Formula, System, Method, Remark, Shortest bond from adsorbate N to surface In [Å], Shortest bond from adsorbate Ti to surface F [Å], Largest change in Ti-N bond length on adsorption [Å], Largest change in C-N bond length on adsorption [Å], Largest change in C-H bond length on adsorption [Å]
"Ti(NMe2)4 adsorbed on fluorinated bixbyite In2O3(111), with 3.4 bridging F per nm²", "coverage 0.56 per nm², intact", r²SCAN+rVV10, a bond of the surface opens, 2.29, 1.98, 0.239, 0.043, -0.011